{"compound": "Ag2HgSnS2TeSe", "space_group": "Cm", "method": "MACE-MPA-0+D3(BJ) (machine-learned potential)", "shear modulus (Hill average) [GPa]": 7.07, "Young's modulus (Hill average) [GPa]": 19.94, "highest zone-centre vibration of the computed cell [cm⁻¹]": 292.7, "energy of mixing from Ag2HgSnS2Se2 and Ag2HgSnS2Te2 in the Fmm2 structure [meV/atom]": -1.072, "Poisson's ratio (Hill average)": 0.410, "longitudinal speed of sound in a polycrystal [km/s]": 2.751}